{"formula": "low-density amorphous InGaZnO4 (4.75 g/cm³)", "case": "O atom (neighbours Ga at 1.85 Å (which has 4 O), Zn at 2.00 Å (4 O), In at 2.11 Å (5 O)), no defects, quench #1, broadening = 1 eV, energy calibrated to expt. ZnO peak", "xc": "r2SCAN with half a core hole", "remark": "such values missed their lab check; a learned potential made the glass", "onset of the O K-edge absorption (where the cross-section reaches 0.25 Mb) [eV]": 531.56, "centroid of the O K-edge absorption (over 528 to 548 eV) [eV]": 538.68, "peak energy of the O K-edge absorption (1st of 3 peaks) [eV]": 534.0, "peak energy of the O K-edge absorption (2nd of 3 peaks) [eV]": 536.9, "peak energy of the O K-edge absorption (3rd of 3 peaks) [eV]": 538.7}